DFT results

Cu$_4$ScY$_3$ [No. 123] / r²SCAN / V/N 20 A^3/atom
Ba6SeTe3S2 [C2] / r²SCAN (remark: doubtful: it includes the strain energy of another functional's geometry) / ΔE$_f$ -2.2 eV per atom
Ba3RhO6 [C2/m] / HSE12s (remark: not the ground state) / net spin moment 0.3 μ_B/atom
Ga$_2$Cu$_2$STe$_3$ [No. 5], biaxial ε$_∥$ = +2%, (001) plane / PET-MAD-S 1.6 (machine-learned potential) / energy relative to the unstrained structure 5.479 meV/atom / avg. in-plane stress (+ = tension) 1.739 GPa
Al$_5$BN$_6$ [No. 157], [0001] axis strained uniaxially by +2% / r²SCAN / calculated band gap 5.3 eV
RuNb$_3$ [No. 225] / HSE06 / lowest q = 0 optical phonon frequency ν$_{opt}$ (minus sign if imaginary) 198.0 cm⁻¹
Sn$_2$Ru [No. 140] / HSE06 / density of electronic states g(E) within roughly 0.2 eV on either side of the Fermi level 0.460 states/eV per atom
TaMgN$_2$ [No. 166] / r²SCAN / product of resistivity and electron mean free path in the ab plane 8.180 10⁻¹⁶ Ω m² / ρ$_0$ × λ (∥ c) 41.19 10⁻¹⁶ Ω m²